DFT results

La$_2$Rh$_5$B$_4$ (Fmmm, #69) by r²SCAN -> E$_f$ -0.8 eV atom⁻¹
rutile TiO$_2$ (P4$_2$/mnm, #136) by r2SCAN+rVV10 -> E$_f$ -3.4 eV atom⁻¹ [experiment: formation enthalpy = -225.7 kcal/mol (rutile)]
Sn2Ni2Sm (P4/nmm, No. 129) by r²SCAN -> E$_f$ -0.5 eV atom⁻¹
CeNiSi$_2$ (Cmcm, #63) by r²SCAN -> E$_f$ -0.8 eV atom⁻¹
Cu2SmSi2 (I4/mmm, No. 139) by PBEsol -> E$_f$ -0.7 eV atom⁻¹
monoclinic ScOF (P21/c) by r2SCAN+D4 -> E$_f$ -4.1 eV atom⁻¹
KLiSi2O5 (P21) by r²SCAN -> E$_f$ -2.8 eV atom⁻¹
PrNiBC (P4/nmm, #129) by r²SCAN -> E$_f$ -0.4 eV atom⁻¹
CeNi2Si2 (I4/mmm) by r²SCAN -> E$_f$ -0.8 eV atom⁻¹
RaBaMgH$_6$ (P3m1, #156) by r²SCAN -> E$_f$ -0.5 eV atom⁻¹
Al2YLuO6 (R3, No. 146) by r²SCAN -> E$_f$ -3.6 eV atom⁻¹
SrZnO$_2$ (Pnma, #62) by r²SCAN -> E$_f$ -2.3 eV atom⁻¹
RbY(SeO$_3$)Cl$_2$ (P$\bar{1}$, #2) by r²SCAN -> E$_f$ -2.2 eV atom⁻¹
GaSbO$_4$ (Cmmm, #65) by r2SCAN+rVV10 -> E$_f$ -1.9 eV atom⁻¹
Ca$_3$Zr$_2$Ta$_2$N$_8$ (C2/m, #12) by r²SCAN -> E$_f$ -1.6 eV atom⁻¹
PtIn$_8$O$_8$ (Fm$\bar{3}$m, #225) by r²SCAN -> E$_f$ -1.6 eV atom⁻¹
RaScPb (I4/mmm, #139) by r2SCAN+rVV10 -> E$_f$ -0.5 eV atom⁻¹
LaIrGe (P4/nmm, #129) by r²SCAN -> E$_f$ -0.9 eV atom⁻¹
AcTiRh (P4/nmm, #129) by r²SCAN -> E$_f$ -0.5 eV atom⁻¹
KCu2MnO6 (R-3) by r2SCAN+U -> E$_f$ -1.2 eV atom⁻¹
full-Heusler Ru$_2$TiSi by r²SCAN -> E$_f$ -1.0 eV atom⁻¹
Zr$_2$Ni$_2$SnSb (P$\bar{4}$m2, #115) by r²SCAN -> E$_f$ -0.7 eV atom⁻¹
Zn$_2$TeCl$_2$ (I$\bar{4}$m2, #119) by r2SCAN+rVV10 -> E$_f$ -1.0 eV atom⁻¹
PdS$_6$Cl$_2$ (P2$_1$/c, #14) by vdW-DF3-opt2 -> E$_f$ -0.2 eV atom⁻¹
Li$_{11}$Ir$_7$Pt$_4$Ga$_{22}$ (I4/mmm, #139) by r²SCAN -> E$_f$ -0.6 eV atom⁻¹
Mo$_3$O$_2$S$_6$ (P321, #150) by r2SCAN+D4 -> E$_f$ -0.9 eV atom⁻¹
CsIrGe (P63/mmc) by r²SCAN -> E$_f$ 0.0 eV atom⁻¹
TiBrCl (P$\bar{3}$m1, #164) by HSE06+D3 -> E$_f$ -1.5 eV atom⁻¹
TlZnCl3 (P212121) by r2SCAN+rVV10 -> E$_f$ -1.4 eV atom⁻¹
Ta$_2$CSb$_2$ (P$\bar{3}$m1, #164) by r²SCAN -> E$_f$ -0.3 eV atom⁻¹
CaHgO2 (R-3m) by r²SCAN -> E$_f$ -1.9 eV atom⁻¹
MgAl$_2$O$_4$ (R$\bar{3}$m, #166) by r²SCAN -> E$_f$ -3.1 eV atom⁻¹ [experiment: MgAl2O4 (spinel, Fd-3m): formation enthalpy = -2299.3 kJ/mol (298 K)]